In experiments on Ga (Cmce), the cohesive energy is 2.82 eV per atom (heat of atomization). In experiments on Ga (complex, Cmce), the density is 5.91 g/cm³ (298 K). With r²SCAN, we obtain for fcc Ga (spin-restricted) a calculated density of 6.49 g/cm3, an E_coh per atom of 2.70 eV/atom and a N(EF) of 0.40 per eV per atom.
With HSE, we obtain for PbBa3Te4 [#221] a calculated lowest direct bandgap of 2.01 eV.
With r²SCAN, we obtain for BiFe2O [#141] a bulk modulus B0 of 85 GPa.
Calculations on W2Fe4MgBa5KRbO19 [#186] with r²SCAN yield a bulk modulus B0 of 106 GPa.
When BaO (Fm-3m) is measured, the formation enthalpy is -553.5 kJ/mol, or -2.868 eV/atom. With a learned potential, on a structure that the potential relaxed and DFT didn't, we obtain for BaO [#215] a volume after relaxation with a machine-learning interatomic potential instead of DFT of 29.82 Å³/atom, a MLIP formation energy (MLIP-relaxed structure, no DFT relaxation) of -2.543 eV/atom and a ΔE_MLIP vs. competing phases (MLIP-relaxed, not DFT-relaxed) of 330 meV per atom.
Calculations on Fe2TaAs3 [#193] with r2SCAN+rVV10 yield a total magnetic moment per atom of 0.00 μB per atom.
With r²SCAN, we obtain for KMnF6 [R-3] (remark: the magnetic order is undecided) a total magnetic moment per atom of 0.25 μB per atom.
Calculations on Mn2GeC [#194] with r²SCAN yield a total magnetic moment per atom of 0.00 μB per atom.